Task: estimate the r2SCAN meta-GGA result for BaSm2PdO5 (space group P4/mbm) (at 300 K).
Answer: lattice thermal conductivity within one 100 nm grain (a) 2.5 W/(m K), lattice thermal conductivity within one 100 nm grain (b) 2.5 W/(m K) and lattice thermal conductivity within one 100 nm grain (c) 2.9 W/(m K)

Task: estimate the r2SCAN meta-GGA result for SrLu2O4 (space group Pnma) (at 300 K).
Answer: lattice thermal conductivity within one 100 nm grain (a) 2.7 W/(m K), lattice thermal conductivity within one 100 nm grain (b) 7.3 W/(m K) and lattice thermal conductivity within one 100 nm grain (c) 2.5 W/(m K)